Calculated properties

According to G0W0@ωB97X-D3(BJ)//ωB97X-D3(BJ), gaseous Au(N2) (name: (dinitrogen)gold) (remark: not checked against measurements) has an ionisation energy of occupied level 7, counted from the highest, degenerate levels grouped of 34.8 eV. At the PBEsol + non-self-consistent spin-orbit coupling on rescaled r²SCAN geometries level, an unsupported (100) film with a thickness of 1.16 nm, made of Mo$_{3}$Si (#223) (9-layer slab, Mo/Si-terminated on both sides, transport along the lower-conductivity in-plane <100> direction at 300 K) (remark: not checked against measurements) shows a Sharvin conductance per width G$_{Sh}$/W at a Fermi-level offset of -0.2 eV of 9.41 G₀/nm, a Sharvin conductance per width G$_{Sh}$/W at a Fermi-level offset of -0.1 eV of 10.5 G₀/nm, a Sharvin conductance per width G$_{Sh}$/W at a Fermi-level offset of +0.1 eV of 9.95 G₀/nm and a Sharvin conductance per width G$_{Sh}$/W at a Fermi-level offset of +0.2 eV of 9.87 G₀/nm. At the r²SCAN on HSE06 geometries level, the F$_\text{i}$-Ti$_\text{Si}$ complex in 4H-SiC (4H polytype, charge 0, spin 1/2, on the quasi-cubic site of Si, about Cs symmetry, nucleus: Ti with 1 F at 1.87 Å, 4 C at 1.99 to 2.20 Å and 3 Si at 2.53 to 2.58 Å, part of the defect and with the most spin) (remark: not checked against measurements; this charge is never the stable one) shows a ⁴⁷Ti quadrupolar coupling constant of -19.0 MHz. According to rev-vdW-DF2//r²SCAN+rVV10, the etch step (*Ge)(*GeH)GeCl2 → the surface without it + GeCl2(g) (GeCl2 leaving; once the site has reacted with 1 HCl) on Ge(110) surface with each topmost Ge atom bonded to one H atom (lateral cell size: 1.36 nm²) (remark: r2SCAN+rVV10 missed its lab check on barriers) has a kinetic barrier of 0.70 eV and a reverse activation barrier with respect to the adsorbed final state of 0.72 eV. According to LAK on r²SCAN geometries, an O atom (of a hydroxyl; neighbours Zn at 2.02 Å (which has 4 O), In at 2.19 Å (5 O), In at 2.35 Å (6 O); H at 0.988 Å; 0.99 Å from the defect) at two interstitial H from a split H2 (charge 0; as one H on metal and a hydroxyl; the metals nearest to either H are In at 1.8 Å, Zn at 2.3 Å, In at 2.6 Å, In at 2.8 Å and In at 3.2 Å) in amorphous In-Zn oxide (In:Zn = 5:1) (remark: such values missed their lab check; a learned potential made the glass) has a ¹⁷O QCC (C_Q) of -4.60 MHz and an asymmetry η$_{Q}$ of the quadrupole coupling tensor of 0.46. At the DFT-HSE06 level, the Au$_\text{Ga}$ defect in zinc-blende GaAs (M$_{tot}$ = 1 μ_B at q = -1, M$_{tot}$ = 0 μ_B at q = -2) (remark: such values missed their lab check) shows an emission FWHM at 0 K for electron capture in charge state -1 of 0.10 eV and a 0 K emission peak width (FWHM) for capture of a VBM hole by the -2 charge state of 0.10 eV. At the HSE06-D3(BJ)//r²SCAN+rVV10 level, the etch step (*Ge)2(*SiH)Ge• + CH3Cl(g) → (*Ge)2(*SiH)GeCl + CH3(g) (the dangling bond taking Cl from CH3Cl) on H-terminated Si$_{0.5}$Ge$_{0.5}$(100)-(2×1) with one H per dimer atom (lateral cell size: 1.22 nm²) (remark: its k-points omit Γ, so the gap may be too wide; one random arrangement of the alloy) shows a calculated E$_{g}$ of the thin slab before reaction, surface states included of 1.24 eV, an E$_{HOMO}$ (slab, before reaction, vs. vacuum) of -5.15 eV, a vacuum-referenced lowest unoccupied eigenvalue of the slab prior to the step of -3.92 eV, a calculated electronic band gap of the thin slab in the transition structure, with surface states included of 1.35 eV, a calculated electronic gap of the thin product slab (surface states included, no gas-phase products present) of 2.05 eV and a highest occupied eigenvalue of the reacted slab, referenced to the vacuum level, with no gas-phase products present of -5.59 eV. At the LAK on r²SCAN geometries level, an In atom (bonded to 5 O; 3.27 Å from the defect) at interstitial H (charge -1; as H on metal; nearest metals Ga at 1.7 Å, Ga at 2.0 Å, In at 3.1 Å, In at 3.1 Å and In at 3.3 Å) in a-InGaO (In:Ga = 1:1) (remark: such values missed their lab check, which had only other elements; a learned potential made the glass; usually not the lowest form at this charge) shows an indium-115 quadrupolar coupling C_Q of 127 MHz. According to transition-state theory with Eckart tunneling on r²SCAN-D4//ωB97X-D3(BJ), the gas-phase protolysis WF6 + CH3CH2OH → W(CH3CH2O)F5 + HF (remark: the same calculation in ωB97M-V missed its lab check on rates) has a log10(k$_{∞}$/cm³ molecule⁻¹ s⁻¹) at 100 °C of -20.4, a log10(k$_{∞}$/cm³ molecule⁻¹ s⁻¹) at 200 °C of -19.2, a log10(k$_{∞}$/cm³ molecule⁻¹ s⁻¹) at 300 °C of -18.4 and a log10(k$_{∞}$/cm³ molecule⁻¹ s⁻¹) at 400 °C of -17.8. At the DFT-HSE06 level, interstitial vanadium diffusion in CuAu-type In$_{0.5}$Ga$_{0.5}$As (an ordered alloy, path: the lowest for long-range travel within one plane, charge +2) (remark: an unconfirmed saddle; not checked against measurements) shows a migration energy ΔE$_{m}$ of 1.08 eV, a ΔV$_{m}$ (> 0 if the migration barrier rises under compression) of 12.9 Å^3, a biaxial strain sensitivity of the activation energy for migration, (001) plane, tension positive of -39 meV/%, a minimum strain derivative of the migration barrier over orientations, for tensile strain under uniaxial stress along [100] of the tetragonal cell of -23 meV/% and an upper limit over orientations of the change in hopping barrier per unit tensile strain, uniaxially stressed along [100] of the tetragonal cell of -16 meV/%. At the DFT-HSE06 level, an In vacancy near the interface of pseudomorphic In0.5Ga0.5As on InP(001) (8.1 Å into the In0.5Ga0.5As from interface 1, at a site bonded to 4 As) (remark: one site in one model; the defect moves or rebonds away from this site; not converged with the cell's size; this method missed its lab check) shows an E(+3/+1) − E$_{V}$, with E$_{V}$ of In$_{0.5}$Ga$_{0.5}$As of 0.04 eV, an E$_{c}$ − E(+3/+1), In$_{0.5}$Ga$_{0.5}$As of 0.48 eV, an E(+3/+1) − E$_{V}$, with E$_{V}$ of InP of 0.50 eV, an E$_{c}$ − E(+3/+1), InP of 0.82 eV, an E(+1/-2) − E$_{V}$, with E$_{V}$ of In$_{0.5}$Ga$_{0.5}$As of 0.47 eV and an E$_{c}$ − E(+1/-2), In$_{0.5}$Ga$_{0.5}$As of 0.04 eV. At the r²SCAN+rVV10 level, a single cobalt adatom on Al(111) whose surface layer is a quarter In (remark: functionals disagree on its spin; the added element's arrangement is assumed) shows an adatom–Al bond length (shortest) at the lowest-barrier diffusion transition state of 2.31 Å, a perpendicular height at the transition state for the most favourable hop, referenced to the clean surface's highest atom of 0.45 Å and an adatom spin moment magnitude (Hirshfeld) at the lowest-barrier hopping saddle point of 1.86 μ_B.